With r²SCAN+SOC, we obtain for trigonal RhGe$_4$ (space group P3$_1$21, no. 152) a N(E) within ~0.4 eV of E$_F$ of 0.239 states/eV per atom.
With BLYP, we obtain for a neutral Ba vacancy in Ba2RuH6 (space group Fm-3m) (36-atom cell, from the pure elements) an E$_{form}$ of 4.96 eV.
With SevenNet-0 (machine-learned potential), we obtain for monoclinic Pt$_2$Fe$_2$NiSi$_2$ (space group Cm, no. 8) a ΔH$_f$ of -0.46 eV atom⁻¹.
Calculations on WAl5 (space group P6322) with r²SCAN+SOC yield a N(E) within ~0.4 eV of E$_F$ of 0.175 states/eV per atom.